First-principles data

## KYHf2O6 (Amm2), on the lattice of KLaHf2O6
DFT (PBEsol) results
remark: doubtful
mean electron effective mass: 1.05 electron masses

## GeSSb2Te3, 2D sheet, in-plane uniaxial ε = +3%, ⊥ shortest lattice translation
GLLB-SC results
mean electron effective mass: 0.19 electron masses

## cubic lithium bismuthide (Fm-3m, No. 225), 2 GPa
DFT-LDA results
mean electron effective mass: 0.36 electron masses

## orthorhombic Al4AsP2Sb (Amm2, No. 38)
DFT (PBEsol) results
mean electron effective mass: 0.28 electron masses

## monoclinic GeN8Si3Sn2 (Pm, No. 6), -1.2% uniaxial strain parallel to [001]
DFT (PBE) results
mean electron effective mass: 0.32 electron masses

## tetragonal ordered Hf0.75Zr0.25O2 (P-4m2, No. 115)
mBJ results
mean electron effective mass: 1.72 electron masses

## monoclinic As2Ga7N2P3 (Cm, No. 8)
DFT (PBEsol) results
mean electron effective mass: 0.07 electron masses

## triclinic Ge3N8SiSn4 (P1, No. 1)
mBJ results
mean electron effective mass: 0.52 electron masses

## cubic ClCsO4, -1% uniaxial strain parallel to [110]
PBE+D3(BJ) results
mean electron effective mass: 0.57 electron masses

## tetragonal MoO6Te (P4mm, No. 99)
DFT (PBEsol) results
mean electron effective mass: 0.34 electron masses

## tetragonal Ag2ClF (P4/mmm, No. 123)
PBE+D3(BJ) results
remark: doubtful: the gap is so narrow that the bands may be inverted
mean electron effective mass: 0.33 electron masses

## hexagonal NaNbSSe (P-6m2, No. 187), -1.5% uniaxial strain parallel to [0001]
PBE+rVV10L results
mean electron effective mass: 0.54 electron masses

## trigonal ordered In0.5Al0.5N (P3m1, No. 156), under biaxial strain of +1% in the (0001) plane, other dimensions fixed
DFT (PBEsol) results
mean electron effective mass: 0.14 electron masses

## orthorhombic ordered CoCl1.5I1.5 (Amm2, No. 38)
rev-vdW-DF2 results
remark: doubtful
mean electron effective mass: 1.43 electron masses

## monoclinic Al2As3GaInP (Pm, No. 6)
MS2 results
remark: doubtful
mean electron effective mass: 0.31 electron masses

## rhombohedral CdCs4F12Ni3 (R-3m, No. 166), (0001) plane strained biaxially by +3.6%
r2SCAN meta-GGA results
remark: doubtful
mean electron effective mass: 6.51 electron masses

## Pb3S2Se (I4/mmm), +2.4% biaxial strain in the (001) plane
DFT (PBEsol) results
mean electron effective mass: 0.15 electron masses

## trigonal Cl2KTl (P-3m1, No. 164), lattice parameters set to KTlBr2 values
DFT (PBE) results
mean electron effective mass: 0.48 electron masses

## orthorhombic ordered Ta0.5Nb0.5N (Imm2, No. 44)
PW91 results
mean electron effective mass: 0.48 electron masses

## CdBeSeTe (Pmm2)
DFT (PBE) results
mean electron effective mass: 0.14 electron masses

## trigonal Al2LaO6Sc (P-3m1, No. 164)
revPBE results
mean electron effective mass: 0.42 electron masses

## AgAl5Se8 (F-43m), -4.5% biaxial strain in the (001) plane, other dimensions held
DFT (PBE) results
mean electron effective mass: 0.14 electron masses

## CdS4Y2 thiospinel, (001) plane strained biaxially by +1%
DFT (PBEsol) results
mean electron effective mass: 0.22 electron masses

## trigonal ordered MoSe0.5Te1.5 (P3m1, No. 156), under biaxial strain of +1.5% in the (0001) plane, other dimensions fixed
PBE+D3(BJ) results
remark: doubtful
mean electron effective mass: 0.53 electron masses